Computed values

## LaKGeS4 (P2_1, No. 4)
r2SCAN results
net magnetization: 0.00 Bohr magnetons per atom

## Tc3Sc2Si (P6_3/mmc, No. 194)
r2SCAN results
net magnetization: 0.00 Bohr magnetons per atom

## CoK6Se4 (P6_3mc, No. 186)
r2SCAN+rVV10 results
net magnetization: 0.00 Bohr magnetons per atom

## PtRh3Ba2 (R-3m, No. 166)
r2SCAN+rVV10 results
remark: the magnetic order is undecided
net magnetization: 0.09 Bohr magnetons per atom

## Sn4P3S (Pm-3m)
r2SCAN results
net magnetization: 0.00 Bohr magnetons per atom

## Nb2BAs (P-6m2, No. 187)
r2SCAN results
net magnetization: 0.00 Bohr magnetons per atom

## strontium orthogermanate (I4/mmm, No. 139)
HSE06 results
net magnetization: 0.00 Bohr magnetons per atom

## Al5RhSc (P4/mmm, No. 123)
r2SCAN results
net magnetization: 0.00 Bohr magnetons per atom

## Ca3Sb (P6_3/m, No. 176)
r2SCAN results
net magnetization: 0.45 Bohr magnetons per atom

## Ga3Ni2Ca (P6/mmm, No. 191)
r2SCAN results
net magnetization: 0.00 Bohr magnetons per atom

## Bi2TeSe2 (R3m, No. 160)
HSE06+D3 results
net magnetization: 0.00 Bohr magnetons per atom

## AlB2-type BaGa2 (P6/mmm)
r2SCAN+rVV10 results
net magnetization: 0.00 Bohr magnetons per atom

## Rb3OCl (R-3c)
r2SCAN results
net magnetization: 0.00 Bohr magnetons per atom

## wurtzite ZnO (P63mc)
HSE06 results
net magnetization: 0.00 Bohr magnetons per atom
experimental value: ZnO (P63mc): saturation moment per atom 0.0045 μB (298 K, defect-induced magnetism, 480 nm thick film, maximum versus thickness; bulk is diamagnetic, SQUID magnetometry)

## NaSr2SbS4 (Cm)
r2SCAN+rVV10 results
net magnetization: 0.00 Bohr magnetons per atom

## Nb3ZnNaO9 (P3c1, No. 158)
r2SCAN results
net magnetization: 0.00 Bohr magnetons per atom

## Al5Ga2Mg2Sc (Cmmm, No. 65)
r2SCAN results
net magnetization: 0.00 Bohr magnetons per atom

## Pt2ZnAl3 (Pn-3m)
r2SCAN+rVV10 results
net magnetization: 0.00 Bohr magnetons per atom

## InY3Br3 (Pm-3m, No. 221)
r2SCAN+rVV10 results
net magnetization: 0.00 Bohr magnetons per atom

## InYCs2Br6 (P2_1/c, No. 14)
r2SCAN+rVV10 results
net magnetization: 0.00 Bohr magnetons per atom

## Li7Na2As3 (P4/mmm, No. 123)
r2SCAN results
net magnetization: 0.00 Bohr magnetons per atom

## Tc3LaSi2 (P6/mmm, No. 191)
r2SCAN results
remark: the magnetic order is undecided
net magnetization: 0.33 Bohr magnetons per atom

## Bi2PbPo2 (P-3m1, No. 164)
r2SCAN+rVV10 results
net magnetization: 0.00 Bohr magnetons per atom

## GaCo2Nb2Sb (P-4m2, No. 115)
r2SCAN results
net magnetization: 0.00 Bohr magnetons per atom